ωB97M-V/SMD//B3LYP-D4 gives Nb–O bond cleavage in NbO(OH)2-ONbO(OH)2 (a cluster model of Nb2O5) by HF together with H3O⁺ in aqueous solution (reactants plus 3 explicit H2O, preformed etchant complex conc. 1 M, incoming group attaches to the metal first) (remark: this method missed its lab check; the metal has fewer neighbors than in many solids, so may react far more easily than its film; the metal may hold too few waters; ωB97M-V's barriers on metals are below measured ones; forms with a further bridge, which can be much lower, were left out) a largest free energy barrier at 25 °C measured from the reactants or any preceding minimum of 33.5 kJ mol⁻¹ and a lg(k/s⁻¹) per bond from Eyring theory at 25 °C and c(preassociated etchant) = 1 mol/L of 6.9.

LC-ωPBE-D3(BJ)/SMD//B3LYP-D4 predicts that the wet-etch step in which aqueous OH⁻ cleaves the Ge-H bond of the Ge cluster model GeH2(GeH3)-H (reactants plus 3 explicit H2O, etchant conc. 1 M, direct non-adduct route) (remark: this method missed its lab check; rough, as its top isn't a saddle; ωB97M-V's barriers for Ge and SiGe are far above those from measured etch rates) has a largest free energy barrier at 25 °C measured from the reactants or any preceding minimum of 132.3 kJ mol⁻¹ and a log10 of the Eyring rate constant per bond (s⁻¹) at 25 °C and 1 M etchant of -10.4.

r²SCAN-D4/SMD//B3LYP-D4 predicts that H3PO4 attack on a SiH2(GeH3)-GeH3 cluster representing SiGe with Si–Ge bond rupture in aqueous medium (extra explicit waters: 3, etchant: 1 M, mechanism: direct (no adduct), path: alternative to the lowest found) (remark: this method missed its lab check; ωB97M-V's barriers for Ge and SiGe are far above those from measured etch rates) has a largest free energy barrier at 25 °C measured from the reactants or any preceding minimum of 114.1 kJ mol⁻¹.

ωB97M-V/C-PCM//B3LYP-D4 gives the aqueous cleavage of the Si-N bond of Si(NH2)(OH)2-NHSiH3 (a cluster model of silicon nitride) by OH⁻ (3 further explicit waters, etchant at 1 mol/L, associative path) (remark: this method missed its lab check; probably overstates the barrier, as another protonated group would leave first; ωB97M-V's Si-N barriers are far below those from measured etch rates) a largest free energy barrier at 25 °C measured from the reactants or any preceding minimum of 55.5 kJ mol⁻¹ and a log10 of the Eyring rate constant per bond (s⁻¹) at 25 °C and 1 M etchant of 3.1.

ωB97M-V/C-PCM//B3LYP-D4 gives the wet-etch step in which aqueous F⁻ breaks the Si-N bond of the SiCN cluster model Si(CH3)(NH2)2-NHSiH3 (3 additional explicit H₂O, etchant at 1 mol L⁻¹, associative reaction path) (remark: this method missed its lab check; ωB97M-V's Si-N barriers are far below those from measured etch rates) a largest free energy barrier at 25 °C measured from the reactants or any preceding minimum of 96.0 kJ mol⁻¹ and a log10 of the Eyring rate constant per bond (s⁻¹) at 25 °C and 1 M etchant of -4.0.

ωB97M-V/C-PCM//B3LYP-D4 predicts that water-induced Ge–Cl scission in Ge(OH)3-Cl under aqueous conditions (microsolvated by 3 additional waters, in pure water, associative channel) (remark: this method missed its lab check) has a largest free energy barrier at 25 °C measured from the reactants or any preceding minimum of 27.3 kJ mol⁻¹ and a log10 of the reaction rate per bond in 1/s from the Eyring equation for pure water at 25 °C of 8.0.

r²SCAN-D4/SMD//B3LYP-D4 predicts that HF2⁻ attack on a Sn(OH)3-OSn(OH)3 cluster representing SnO2 with Sn–O bond rupture in aqueous medium (3 additional explicit waters, etchant concentration 1 mol/L, via initial coordination of the entering group to the metal) (remark: this method missed its lab check; the metal has fewer neighbors than in many solids, so may react far more easily than its film; the metal may hold too few waters; ωB97M-V's barriers on metals are below measured ones; forms with a further bridge, which can be much lower, were left out) has a largest free energy barrier at 25 °C measured from the reactants or any preceding minimum of 45.2 kJ mol⁻¹ and a log10 of the Eyring rate constant per bond (s⁻¹) at 25 °C and 1 M etchant of 4.9.

PBE0-D3(BJ)/SMD//B3LYP-D4 predicts that the aqueous cleavage of the Sn-N bond of Sn(OH)3-NHSn(OH)3 (a cluster model of the oxidised surface of a nitride of Sn) by H2O2 (keeping its O-O bond) (3 further explicit waters, etchant at 1 mol/L, an alternative to the lowest path found, a path on which the metal first binds the new group) (remark: this method missed its lab check; the metal has fewer neighbors than in many solids, so may react far more easily than its film; the metal may hold too few waters; ωB97M-V's barriers on metals are below measured ones; forms with a further bridge, which can be much lower, were left out) has a largest free energy barrier at 25 °C measured from the reactants or any preceding minimum of 102.0 kJ mol⁻¹.

LC-ωPBE-D3(BJ)/SMD//B3LYP-D4 predicts that the aqueous cleavage of the Si-O bond of Si(OSi(OH)3)2F-OSi(OH)3 (a cluster model of SiO2) by acid hydrolysis with H3O⁺ (3 additional explicit H₂O, etchant at 1 mol L⁻¹, associative reaction path) (remark: this method missed its lab check; probably too high, as the hydronium must stay beside the bond) has a largest free energy barrier at 25 °C measured from the reactants or any preceding minimum of 92.1 kJ mol⁻¹ and a log10 of the Eyring rate constant per bond (s⁻¹) at 25 °C and 1 M etchant of -3.3.

r²SCAN-D4/SMD//B3LYP-D4 gives HF2⁻ attack on a SiF3-OSi(OH)F2 cluster representing SiO2 with Si–O bond rupture in aqueous medium (with 3 extra explicit water molecules and 1 M etchant, via an associative route other than the lowest route identified) (remark: this method missed its lab check; rough, as a constrained structure stands in for a saddle) a largest free energy barrier at 25 °C measured from the reactants or any preceding minimum of 27.9 kJ mol⁻¹.

LC-ωPBE-D3(BJ)/SMD//B3LYP-D4 gives the aqueous cleavage of the Si-Cl bond of SiH2(SiH3)-Cl (a cluster model of silicon after a halogen's etch) by water (helped by HF) (3 further explicit waters, etchant at 1 mol/L, an alternative to the lowest path found, direct path with no adduct) (remark: this method missed its lab check) a largest free energy barrier at 25 °C measured from the reactants or any preceding minimum of 47.4 kJ mol⁻¹.

ωB97M-V/SMD//B3LYP-D4 predicts that the aqueous cleavage of the B-O bond of B(OH)2-OSi(OH)3 (a cluster model of borosilicate glass) by water (helped by ethylenediamine) (3 additional explicit H₂O, etchant at 1 mol L⁻¹, associative reaction path) (remark: this method missed its lab check) has a largest free energy barrier at 25 °C measured from the reactants or any preceding minimum of 44.9 kJ mol⁻¹ and a log10 of the Eyring rate constant per bond (s⁻¹) at 25 °C and 1 M etchant of 4.9.